formula & symmetry & case & experimental value & method & remark & result \\
\hline
BiCuSe$_{3}$Sn & P2$_{1}$/m & - & - & GGA-PBEsol & doubtful & electron effective mass 0.23 m₀ \\
BGa$_{3}$N$_{2}$P$_{2}$ (11$\bar{2}$0) & P3m1 & thickness t = 5.0 Å & - & r²SCAN & - & surface energy γ 0.75 J/m² \\
Al5N4P & I-4m2 & neutral P vacancy, 50-atom cell, from the pure elements & - & MACE-MPA-0 (machine-learned potential) & - & formation energy 1.20 eV \\
AlCu$_{2}$Hf (10$\bar{1}$0) & P6$_{3}$/mmc & thickness t = 7.2 Å & - & HSE & doubtful: it includes the strain energy of another functional's geometry & surface energy γ 2.31 J/m² \\
SSb$_{2}$Y$_{3}$ & P$\bar{3}$m1 & - & - & HSE12s & - & calculated band gap E$_{g}$ 0.00 eV \\
wolframite InNbO$_{4}$ & - & Ag incorporated on the Nb sublattice (Ag$_{Nb}$), 1/4 substitution & - & r²SCAN+rVV10 & doubtful: it includes the strain energy of another functional's geometry & substitution energy 12.61 eV \\
SSe$_{7}$Sn$_{3}$Ta & P3m1 & Nb incorporated on the Ta sublattice (Nb$_{Ta}$), 1/4 substitution & - & OFR2 & - & electronic density of states near the Fermi level (within about 0.4 eV) 0.207 states/eV per atom \\
Ca$_{2}$Ga$_{4}$IrPd$_{3}$ & P$\bar{4}$m2 & neutral Ir self-interstitial (Ir$_{i}$), 30-atom supercell & - & HSEsol & - & electronic density of states near the Fermi level (within about 0.4 eV) 0.318 states/eV per atom \\
O$_{5}$Ta$_{2}$ & Cmmm & Si incorporated on the O sublattice (Si$_{O}$) (site 1 of 3), 1/20 substitution & undoped O5Ta2 (phase not stated): band gap 3.9 eV & GGA-PBEsol & - & calculated largest E$_{g}$ near the Fermi energy 1.813 eV; calculated energy gap between occupied and unoccupied states 0.000 eV \\
Sb2Te2SeS & P-1 & - & - & GGA-PBEsol & - & volume 28.6 Å^3/atom \\
BaCaPb (100) & P4/nmm & thickness t = 10.5 Å & - & r²SCAN & - & mean nearest-neighbour (NN) spacing 3.267 angstrom; slab thickness between the outermost nuclei 8.104 angstrom; smallest interatomic separation 3.114 angstrom \\
α-Cl$_{2}$Mg & R$\bar{3}$m & - & band gap 9.2 eV & rev-vdW-DF2 & - & calculated direct band gap 5.338 eV \\
B20 AlPt & - & - & - & N12 & doubtful & electronic density of states near the Fermi level (within about 0.4 eV) 0.200 states/eV per atom \\
V5GaAl2 & I4/mmm & (100) surface, 9.1 Å film & - & HISS & - & electron work function 4.42 eV \\
CaScSe$_{2}$ (100) & P4/nmm & thickness t = 9.9 Å & - & vdW-DF3-opt2 & - & electron work function 3.16 eV \\
NbNi2Si2 & I4/mmm & (100) surface, 5.4 Å film & - & r²SCAN & - & surface energy γ 2.48 J/m² \\